- BaNiZn2 (space group Cmcm): r2SCAN meta-GGA bare conduction-electron plasma energy E_p 4.14 eV, minimum principal-axis bare plasma energy ħω_p,min 2.79 eV, first (lowest) plasmon energy 9.69 eV, plasmonic figure of merit −ε′/ε″ at 633 nm 0.51, α_s (opaque sample) 39 %, fraction of daylight transmitted by a 10-nm-thick film 36 %
- La3Ir2 (space group R-3c): r2SCAN meta-GGA bare conduction-electron plasma energy E_p 2.63 eV, minimum principal-axis bare plasma energy ħω_p,min 2.49 eV, first (lowest) plasmon energy 10.19 eV, α_s (opaque sample) 50 %, fraction of daylight transmitted by a 10-nm-thick film 28 %, width of the energy range where the principal components of Re ε differ in sign 0.00 eV
- Ga16Co3Zr4 (space group P4/mmm, No. 123): r2SCAN meta-GGA bare conduction-electron plasma energy E_p 3.30 eV, minimum principal-axis bare plasma energy ħω_p,min 2.37 eV, first (lowest) plasmon energy 15.38 eV, α_s (opaque sample) 43 %, fraction of daylight transmitted by a 10-nm-thick film 20 %, width of the energy range where the principal components of Re ε differ in sign 0.00 eV
- Zn2Mg7Ca3 (space group R-3m, No. 166): r2SCAN meta-GGA bare conduction-electron plasma energy E_p 4.57 eV, minimum principal-axis bare plasma energy ħω_p,min 4.34 eV, first (lowest) plasmon energy 10.56 eV, plasmonic figure of merit −ε′/ε″ at 633 nm 1.5, α_s (opaque sample) 21 %, fraction of daylight transmitted by a 10-nm-thick film 37 %
- Rh4Ge3P (space group Pm, No. 6): r2SCAN meta-GGA bare conduction-electron plasma energy E_p 3.42 eV, minimum principal-axis bare plasma energy ħω_p,min 1.74 eV, first (lowest) plasmon energy 20.31 eV, α_s (opaque sample) 52 %, fraction of daylight transmitted by a 10-nm-thick film 20 %, width of the energy range where the principal components of Re ε differ in sign 0.30 eV
- Ni2Sc5 (space group Ibam, No. 72): r2SCAN meta-GGA bare conduction-electron plasma energy E_p 1.88 eV, minimum principal-axis bare plasma energy ħω_p,min 1.56 eV, first (lowest) plasmon energy 12.92 eV, α_s (opaque sample) 48 %, fraction of daylight transmitted by a 10-nm-thick film 27 %, width of the energy range where the principal components of Re ε differ in sign 0.00 eV
- W3V2Ta (space group P4/mmm, No. 123): r2SCAN meta-GGA bare conduction-electron plasma energy E_p 7.09 eV, minimum principal-axis bare plasma energy ħω_p,min 6.30 eV, first (lowest) plasmon energy 15.21 eV, plasmonic figure of merit −ε′/ε″ at 633 nm 0.05, α_s (opaque sample) 35 %, fraction of daylight transmitted by a 10-nm-thick film 20 %
- Al5Cu6Ca (space group Fddd, No. 70): r2SCAN meta-GGA bare conduction-electron plasma energy E_p 3.96 eV, minimum principal-axis bare plasma energy ħω_p,min 3.22 eV, first (lowest) plasmon energy 15.19 eV, plasmonic figure of merit −ε′/ε″ at 633 nm 0.22, α_s (opaque sample) 35 %, fraction of daylight transmitted by a 10-nm-thick film 18 %
- PtRhTa (space group Imm2, No. 44): r2SCAN meta-GGA bare conduction-electron plasma energy E_p 5.38 eV, minimum principal-axis bare plasma energy ħω_p,min 4.12 eV, α_s (opaque sample) 41 %, fraction of daylight transmitted by a 10-nm-thick film 22 %, width of the energy range where the principal components of Re ε differ in sign 0.00 eV, ⟨ε_2^inter⟩ (800–2500 nm) 37
- CuNi9Ti2 (space group P4/mmm, No. 123): r2SCAN meta-GGA bare conduction-electron plasma energy E_p 3.09 eV, minimum principal-axis bare plasma energy ħω_p,min 2.20 eV, first (lowest) plasmon energy 12.04 eV, plasmonic figure of merit −ε′/ε″ at 633 nm 0.25, α_s (opaque sample) 35 %, fraction of daylight transmitted by a 10-nm-thick film 13 %
- Ni4Hf3Sc (space group Pm, No. 6): r2SCAN meta-GGA bare conduction-electron plasma energy E_p 3.13 eV, minimum principal-axis bare plasma energy ħω_p,min 2.99 eV, first (lowest) plasmon energy 16.11 eV, α_s (opaque sample) 42 %, fraction of daylight transmitted by a 10-nm-thick film 23 %, width of the energy range where the principal components of Re ε differ in sign 0.00 eV
- ordered Sr0.5Ca0.5Sn2 (space group F-43m, No. 216): r2SCAN meta-GGA bare conduction-electron plasma energy E_p 3.86 eV, first (lowest) plasmon energy 12.25 eV, plasmonic figure of merit −ε′/ε″ at 633 nm 1.8, α_s (opaque sample) 21 %, fraction of daylight transmitted by a 10-nm-thick film 41 %, ⟨ε_2^inter⟩ (800–2500 nm) 40
- ordered Ta0.2Nb0.8Mo (space group P4/mmm, No. 123): r2SCAN meta-GGA bare conduction-electron plasma energy E_p 8.02 eV, minimum principal-axis bare plasma energy ħω_p,min 7.74 eV, first (lowest) plasmon energy 11.01 eV, plasmonic figure of merit −ε′/ε″ at 633 nm 0.18, α_s (opaque sample) 32 %, fraction of daylight transmitted by a 10-nm-thick film 22 %
- ZrHf2C3 (space group Pnma, No. 62): r2SCAN meta-GGA bare conduction-electron plasma energy E_p 3.43 eV, first (lowest) plasmon energy 16.27 eV, α_s (opaque sample) 52 %, fraction of daylight transmitted by a 10-nm-thick film 33 %, width of the energy range where the principal components of Re ε differ in sign 0.00 eV, ⟨ε_2^inter⟩ (800–2500 nm) 24
- YCa2S3 (space group Immm, No. 71): r2SCAN meta-GGA bare conduction-electron plasma energy E_p 3.98 eV, minimum principal-axis bare plasma energy ħω_p,min 3.65 eV, first (lowest) plasmon energy 1.91 eV, transparency bandwidth above the plasmon resonance 1.89 eV, α_s (opaque sample) 56 %, fraction of daylight transmitted by a 10-nm-thick film 94 %
- VMoCr2 (space group Fm-3m): r2SCAN meta-GGA bare conduction-electron plasma energy E_p 5.70 eV, first (lowest) plasmon energy 10.79 eV, α_s (opaque sample) 40 %, fraction of daylight transmitted by a 10-nm-thick film 10 %, ⟨ε_2^inter⟩ (800–2500 nm) 24
- La4CoIn3 (space group P4/mmm): r2SCAN meta-GGA bare conduction-electron plasma energy E_p 3.32 eV, minimum principal-axis bare plasma energy ħω_p,min 2.70 eV, first (lowest) plasmon energy 11.41 eV, plasmonic figure of merit −ε′/ε″ at 633 nm 0.03, α_s (opaque sample) 41 %, fraction of daylight transmitted by a 10-nm-thick film 21 %
- RhRuPuLi (space group F-43m, No. 216): r2SCAN meta-GGA bare conduction-electron plasma energy E_p 3.11 eV, first (lowest) plasmon energy 12.12 eV, α_s (opaque sample) 42 %, fraction of daylight transmitted by a 10-nm-thick film 13 %, ⟨ε_2^inter⟩ (800–2500 nm) 38
- Zn6CuTi (space group P4/mmm, No. 123): r2SCAN meta-GGA bare conduction-electron plasma energy E_p 5.21 eV, minimum principal-axis bare plasma energy ħω_p,min 3.96 eV, first (lowest) plasmon energy 13.94 eV, plasmonic figure of merit −ε′/ε″ at 633 nm 0.11, α_s (opaque sample) 38 %, fraction of daylight transmitted by a 10-nm-thick film 16 %
- Rh2NiFe (space group P4/mmm, No. 123): r2SCAN meta-GGA bare conduction-electron plasma energy E_p 6.23 eV, minimum principal-axis bare plasma energy ħω_p,min 5.88 eV, first (lowest) plasmon energy 23.20 eV, plasmonic figure of merit −ε′/ε″ at 633 nm 0.32, α_s (opaque sample) 30 %, fraction of daylight transmitted by a 10-nm-thick film 13 %
- Ga2PtLa6 (space group P-62m, No. 189): r2SCAN meta-GGA bare conduction-electron plasma energy E_p 1.78 eV, first (lowest) plasmon energy 11.25 eV, plasmonic figure of merit −ε′/ε″ at 633 nm 0.37, α_s (opaque sample) 36 %, fraction of daylight transmitted by a 10-nm-thick film 24 %, width of the energy range where the principal components of Re ε differ in sign 0.00 eV
- TaZr3Mg2N6 (space group C2/m, No. 12): r2SCAN meta-GGA bare conduction-electron plasma energy E_p 5.10 eV, minimum principal-axis bare plasma energy ħω_p,min 4.61 eV, first (lowest) plasmon energy 2.40 eV, transparency bandwidth above the plasmon resonance 0.00 eV, plasmonic figure of merit −ε′/ε″ at 633 nm 1.0, α_s (opaque sample) 45 %
- Hf3NiAu2Al3 (space group P-62m): r2SCAN meta-GGA bare conduction-electron plasma energy E_p 2.59 eV, minimum principal-axis bare plasma energy ħω_p,min 1.95 eV, first (lowest) plasmon energy 15.96 eV, α_s (opaque sample) 44 %, fraction of daylight transmitted by a 10-nm-thick film 22 %, width of the energy range where the principal components of Re ε differ in sign 0.00 eV
- ScMgSn2 (space group I4/mmm): r2SCAN meta-GGA bare conduction-electron plasma energy E_p 5.31 eV, minimum principal-axis bare plasma energy ħω_p,min 4.76 eV, first (lowest) plasmon energy 13.68 eV, plasmonic figure of merit −ε′/ε″ at 633 nm 0.11, α_s (opaque sample) 35 %, fraction of daylight transmitted by a 10-nm-thick film 15 %
- GaZnBa (space group C2/m, No. 12): r2SCAN meta-GGA bare conduction-electron plasma energy E_p 3.46 eV, minimum principal-axis bare plasma energy ħω_p,min 2.71 eV, first (lowest) plasmon energy 9.99 eV, α_s (opaque sample) 49 %, fraction of daylight transmitted by a 10-nm-thick film 31 %, width of the energy range where the principal components of Re ε differ in sign 0.00 eV
- ZnAu2Hf (space group P63/mmc, No. 194): r2SCAN meta-GGA bare conduction-electron plasma energy E_p 3.75 eV, minimum principal-axis bare plasma energy ħω_p,min 2.89 eV, first (lowest) plasmon energy 12.98 eV, α_s (opaque sample) 49 %, fraction of daylight transmitted by a 10-nm-thick film 28 %, width of the energy range where the principal components of Re ε differ in sign 0.00 eV
- ordered Hf0.25Zr0.75 (space group P63/mmc, No. 194): r2SCAN meta-GGA bare conduction-electron plasma energy E_p 3.97 eV, minimum principal-axis bare plasma energy ħω_p,min 3.85 eV, first (lowest) plasmon energy 7.89 eV, plasmonic figure of merit −ε′/ε″ at 633 nm 0.08, α_s (opaque sample) 38 %, fraction of daylight transmitted by a 10-nm-thick film 15 %
- In3Au4Ba (space group P4/mmm, No. 123): r2SCAN meta-GGA bare conduction-electron plasma energy E_p 5.11 eV, minimum principal-axis bare plasma energy ħω_p,min 4.02 eV, first (lowest) plasmon energy 9.64 eV, plasmonic figure of merit −ε′/ε″ at 633 nm 1.1, α_s (opaque sample) 27 %, fraction of daylight transmitted by a 10-nm-thick film 25 %
- Pt2CuAu (space group R-3m): r2SCAN meta-GGA bare conduction-electron plasma energy E_p 7.01 eV, minimum principal-axis bare plasma energy ħω_p,min 5.89 eV, first (lowest) plasmon energy 23.10 eV, plasmonic figure of merit −ε′/ε″ at 633 nm 0.66, α_s (opaque sample) 29 %, fraction of daylight transmitted by a 10-nm-thick film 24 %
- LaPd2Al (space group Pnma): r2SCAN meta-GGA bare conduction-electron plasma energy E_p 2.72 eV, minimum principal-axis bare plasma energy ħω_p,min 2.58 eV, first (lowest) plasmon energy 11.71 eV, plasmonic figure of merit −ε′/ε″ at 633 nm 0.19, α_s (opaque sample) 42 %, fraction of daylight transmitted by a 10-nm-thick film 27 %
- ThGa2 (space group I41/amd): r2SCAN meta-GGA bare conduction-electron plasma energy E_p 2.03 eV, minimum principal-axis bare plasma energy ħω_p,min 1.92 eV, first (lowest) plasmon energy 14.27 eV, α_s (opaque sample) 44 %, fraction of daylight transmitted by a 10-nm-thick film 19 %, width of the energy range where the principal components of Re ε differ in sign 0.00 eV
- InMgLi2 (space group Fm-3m, No. 225): r2SCAN meta-GGA bare conduction-electron plasma energy E_p 6.72 eV, first (lowest) plasmon energy 11.19 eV, α_s (opaque sample) 30 %, fraction of daylight transmitted by a 10-nm-thick film 12 %, ⟨ε_2^inter⟩ (800–2500 nm) 14